DFT results

compound, system, method, remark, result
H_i in amorphous InGaZnO₄ with a low mass density of 5.24 g/cm³, "E_F at CBM, ½H₂ as reference state, 168-atom structure no. 7", HSE06 hybrid DFT, a learned potential made the glass; not checked against measurements, "min. E_f over sites (charge state +1) -0.87 eV; defect formation energy at the lowest-energy site (q = -1, only the hydride counted for q = -1) 0.39 eV"
"H_i defect in amorphous In-Zn oxide, cation ratio In:Zn = 2:1", "E_F at CBM, ½H₂ as reference state, 168-atom structure no. 7", HSE06 (relaxed in HSE06), a learned potential made the glass; not checked against measurements, "min. E_f over sites (charge state +1) -1.39 eV; defect formation energy at the lowest-energy site (q = -1, only the hydride counted for q = -1) 0.66 eV"
interstitial H in amorphous In-Ga-Zn-O with an In:Ga:Zn atomic ratio of 2:2:1, "sample-averaged, E_F = CBM, ½H₂ reference", HSE06 (relaxed in HSE06), a learned potential made the glass; not checked against measurements, "min. E_f over sites (charge state +1) -1.04 eV; defect formation energy at the lowest-energy site (q = -1, only the hydride counted for q = -1) 0.53 eV"
V_O in a-In-Ga-Zn-O (In:Ga:Zn = 2:1:3), "E_F at CBM, ½O₂ as reference state, 162-atom structure no. 6", r2SCAN meta-GGA, a learned potential made the glass; not checked against measurements, min. E_f over sites (charge state +2) 1.60 eV; min. E_f over sites (charge state 0) 2.77 eV
interstitial H in amorphous In-Ga-Zn-O with an In:Ga:Zn atomic ratio of 5:1:6, "E_F at CBM, ½H₂ as reference state, 162-atom structure no. 2", DD-PBE0, a learned potential made the glass; not checked against measurements; includes a lasting rearrangement of the glass, formation energy of a hydroxyl with two nearby trapped electrons at the most stable site in charge state -1 -0.19 eV
interstitial H in amorphous In-Ga-Zn oxide (In:Ga:Zn = 2:3:1), "174-atom sample no. 2, Fermi level at the conduction band minimum, against ½H2", HSE06 (relaxed in HSE06), a learned potential made the glass; not checked against measurements; includes a lasting rearrangement of the glass, formation energy of a hydroxyl with two nearby trapped electrons at the most stable site in charge state -1 -0.06 eV
V_O in a-In-Ga-Zn-O (In:Ga:Zn = 1:1:2), "E_F at CBM, ½O₂ as reference state, 162-atom structure no. 3", DD-PBE0, a learned potential made the glass; not checked against measurements, min. E_f over sites (charge state +2) 2.81 eV; min. E_f over sites (charge state 0) 2.51 eV
interstitial H in amorphous In-Ga-Zn-O with an In:Ga:Zn atomic ratio of 2:1:1, "sample-averaged, E_F = CBM, ½H₂ reference", HSE06 (relaxed in HSE06), a learned potential made the glass; not checked against measurements, "min. E_f over sites (charge state +1) -1.20 eV; defect formation energy at the lowest-energy site (q = -1, only the hydride counted for q = -1) 0.72 eV"
V_O in a-In-Ga-Zn-O (In:Ga:Zn = 5:1:3), "E_F at CBM, ½O₂ as reference state, 168-atom structure no. 6", DD-PBE0, a learned potential made the glass; not checked against measurements, min. E_f over sites (charge state +2) 1.92 eV; min. E_f over sites (charge state 0) 2.53 eV
interstitial H in amorphous In-Ga-Zn-O with an In:Ga:Zn atomic ratio of 1:4:1, "E_F at CBM, ½H₂ as reference state, 174-atom structure no. 6", HSE06 hybrid DFT, a learned potential made the glass; not checked against measurements; includes a lasting rearrangement of the glass, formation energy of a hydroxyl with two nearby trapped electrons at the most stable site in charge state -1 -0.51 eV
interstitial H in amorphous In-Ga-Zn oxide (In:Ga:Zn = 1:3:2), "168-atom sample no. 1, Fermi level at the conduction band minimum, against ½H2", HSE06 hybrid DFT, a learned potential made the glass; not checked against measurements, "min. E_f over sites (charge state +1) -0.77 eV; defect formation energy at the lowest-energy site (q = -1, only the hydride counted for q = -1) 0.40 eV"
"H_i defect in amorphous In-Ga oxide, cation ratio In:Ga = 1:5", "E_F at CBM, ½H₂ as reference state, 180-atom structure no. 1", HSE06 (relaxed in HSE06), a learned potential made the glass; not checked against measurements, "min. E_f over sites (charge state +1) -0.44 eV; defect formation energy at the lowest-energy site (q = -1, only the hydride counted for q = -1) 0.49 eV"
V_O in a-In-Ga-Zn-O (In:Ga:Zn = 3:1:1), "sample-averaged, E_F = CBM, ½O₂ reference", HISS, a learned potential made the glass; not checked against measurements, min. E_f over sites (charge state +2) 2.48 eV; min. E_f over sites (charge state 0) 2.80 eV
interstitial H in amorphous In-Ga-Zn-O with an In:Ga:Zn atomic ratio of 3:2:1, "E_F at CBM, ½H₂ as reference state, 174-atom structure no. 5", HISS, a learned potential made the glass; not checked against measurements; includes a lasting rearrangement of the glass, formation energy of a hydroxyl with two nearby trapped electrons at the most stable site in charge state -1 -0.29 eV
interstitial H in amorphous In-Ga oxide (In:Ga = 3:1), "180-atom sample no. 6, Fermi level at the conduction band minimum, against ½H2", HSE06 hybrid DFT, a learned potential made the glass; not checked against measurements, "min. E_f over sites (charge state +1) -1.00 eV; defect formation energy at the lowest-energy site (q = -1, only the hydride counted for q = -1) 0.95 eV"
missing oxygen atom in amorphous Ga-Zn oxide with an Ga-to-Zn atomic ratio of 1:5, "E_F at CBM, ½O₂ as reference state, 150-atom structure no. 5", HSE06 hybrid DFT, a learned potential made the glass; not checked against measurements, min. E_f over sites (charge state +2) 3.09 eV; min. E_f over sites (charge state 0) 2.85 eV